First-principles data

We ran r2SCAN on Y5Si4 (No. 62) and found that its density is 4.40 g/cm³, its energy above competing phases is 12 meV/atom, its cohesive energy is 5.20 eV/atom and its states at Fermi level is 0.70 per eV per atom. Experimentally, Y5Si4 (phase not stated) has a density of 4.51 g/cm³ (X-ray). When Ta8Zn (No. 139) is calculated with r2SCAN, the density is 15.82 g/cm³, the energy above competing phases is 51 meV/atom, the cohesive energy is 7.22 eV/atom and the states at Fermi level is 0.89 per eV per atom. We ran r2SCAN on NaCl-type GaN and found that its density is 7.42 g/cm³, its energy above competing phases is 475 meV/atom and its cohesive energy is 3.99 eV/atom. Experimentally, GaN (P63mc) has a density of 6.15 g/cm³ (298 K) and a cohesive energy of 204.7 kcal/mol (298 K). We ran r2SCAN on ZrNiZn4 (No. 160) and found that its density is 7.79 g/cm³, its energy above competing phases is 131 meV/atom, its cohesive energy is 2.88 eV/atom and its states at Fermi level is 0.68 per eV per atom.